First-principles data

elemental silicon-II, (001)-oriented surface, 6.6 Å film by DFT-LDA -> work function Φ 4.48 eV [observed: Si (Fd-3m): work function = 4.8 eV (single crystal, (001) face, clean 2x1 reconstructed surface, doping below 1e18 cm-3, photoemission yield spectroscopy)]
ZrTiSi₂ [Pmn2₁, orthorhombic] by DFT (PBE) -> lattice parameter a 3.728 Å, lattice constant b 6.772 Å, c-axis length 5.183 Å, density 4.956 g/cm^3, average nearest-neighbour interatomic distance 2.545 Å, shortest interatomic distance 2.444 Å
Tl2VCS [P-6m2], (11-20) surface, 6.9 Å film by DFT-LDA -> work function Φ 3.78 eV
magnesium metagermanate [C2/m, monoclinic] by r2SCAN meta-GGA (remark: doubtful: it includes the strain energy of another functional's geometry) -> ΔEf -2.39 eV atom⁻¹ [observed: MgGeO3 (phase not stated): formation enthalpy = -2.5046 eV/atom (298 K)]
rutile iridium(IV) oxide, (100)-oriented surface, 4.5 Å film by DFT (PBE) -> surface formation energy 1.80 J/m2
InAlAs₂ [Ima2, orthorhombic], neutral vacancy on the Al sublattice (site 2 of 2), 32-atom cell, from the pure elements by r2SCAN+rVV10 (remark: doubtful: it includes the strain energy of another functional's geometry) -> defect formation enthalpy ΔHf 4.42 eV
TaAs2 [C2/m] by DFT (PBE) (remark: doubtful: it includes the strain energy of another functional's geometry) -> ΔEf -0.46 eV atom⁻¹
CdAlGaS₄ [I4̄, tetragonal] by PW91 (remark: doubtful: it includes the strain energy of another functional's geometry) -> formation energy referenced to the I4̄ phases of CdGa₂S₄ and CdAl₂S₄ 0.834 meV per atom
Fe₃Co [Immm, orthorhombic], (010)-oriented surface, 7.9 Å film by DFT (PBEsol) -> work function Φ 4.93 eV
wurtzite ZnTe [P63mc], (10-10) surface, 7.5 Å film by RPBE+D3 -> EA 3.34 eV [observed: ZnTe (cubic, F-43m): electron affinity = 3.53 eV (298 K)]
AlBN2 [Amm2] by GW (G0W0@PBE) -> calculated VBM–CBM gap 4.45 eV
HfTi₂N₃ [Immm, orthorhombic], (001)-oriented surface, 4.6 Å film by DFT (PBE) -> average nearest-neighbour interatomic distance 2.126 Å, z_max − z_min of the slab's atomic positions 3.102 Å, shortest interatomic distance 2.063 Å
boron nitride [P6̄m2, hexagonal], sheet, 2 layers by r2SCAN meta-GGA (remark: doubtful) -> VBM depth below vacuum 6.08 eV
CdZnTe₂ [R3m, rhombohedral], (112̄0)-oriented surface, 9.0 Å film by DFT (PBEsol) -> calculated VBM–CBM gap 1.47 eV
Sn2SiGe3 [Cm], (010) surface, 4.2 Å film, hydrogen-capped by DFT (PBEsol) -> EA 3.20 eV
SnPt₂Se₆ [P3̄m1, trigonal], neutral Sn antisite on the Pt site, 36-atom cell by rev-vdW-DF2 (remark: doubtful: the average over energy may be far from the value at the Fermi level itself, and can even change the other way) -> DOS within ~0.4 eV of EF 0.217 states/eV per atom
TaNbWC3 [I4mm], (110) surface, 4.4 Å film by DFT-LDA -> work function Φ 4.00 eV
HfPtGe2 [Pmn21], (100) surface, 3.9 Å film by r2SCAN meta-GGA (remark: doubtful) -> DOS within ~0.2 eV of EF 0.313 states/eV per atom
Ga₅AlP₂NAs₃ [Pm, monoclinic] by DFT (PBE) (remark: doubtful: it includes the strain energy of another functional's geometry) -> ΔEf -0.26 eV atom⁻¹
Cd₃Ga₂GeO₈ [Cm, monoclinic] by PBE+D3(BJ) (remark: doubtful: it includes the strain energy of another functional's geometry) -> ΔEf -1.41 eV atom⁻¹
ZrTiS4 [P21/m], (010) surface, 3.7 Å film by r2SCAN meta-GGA -> EA 4.95 eV
NbCo₃ [P6₃/mmc, hexagonal], (0001)-oriented surface, 6.2 Å film by DFT (PBEsol) -> DOS within ~0.2 eV of EF 1.922 states/eV per atom
delta-Ni₂Al₃, (101̄0)-oriented surface, 10.5 Å film by DFT (PBEsol) (remark: doubtful: it includes the strain energy of another functional's geometry) -> surface formation energy 2.44 J/m2
RhAl3 [Pm-3m] by MACE-MPA-0 (machine-learned potential) -> ΔEf -0.51 eV atom⁻¹
α-titanium(II) oxide [C2/m, monoclinic], (100)-oriented surface, 12.3 Å film by r2SCAN meta-GGA -> work function Φ 3.22 eV [observed: TiO (phase not stated): work function = 4.7 eV (photoemission spectroscopy)]
GeSiO₄ [P2₁, monoclinic], (001)-oriented surface, 7.0 Å film by DFT (PBEsol) -> EA 5.13 eV
HfTi₃O₈ [Amm2, orthorhombic] by DFT (PBEsol) -> volume 10.9 Å³/atom
anti-CdI2-type dititanium monoxide, (101̄0)-oriented surface, 10.3 Å film by SevenNet-l3i5 (machine-learned potential) -> surface formation energy 1.52 J/m2
Hf₃Ru₃BiAsP [P6̄, hexagonal] by DFT (PBE) -> DOS within ~0.4 eV of EF 0.488 states/eV per atom
α-elemental iron, (111)-oriented surface, 5.7 Å film by PET-OMat-S (machine-learned potential) -> surface formation energy 2.78 J/m2 [observed: Fe (Im-3m): mean surface energy = 2.1 J/m² (generally measured just below the melting point)]
SnGeTeSe, sheet by r2SCAN+rVV10 -> ΔE_mix vs. isostructural 2D SnGeSe₂ and 2D SnGeTe₂ 15.75 meV per atom
Ba₃SrMg₂P₃Cl₃ [Cm, monoclinic] by DFT (PBE) (remark: doubtful: it includes the strain energy of another functional's geometry) -> formation energy referenced to the C2/m phases of Ba₄Mg₂P₃Cl₃ and Sr₄Mg₂P₃Cl₃ -5.551 meV per atom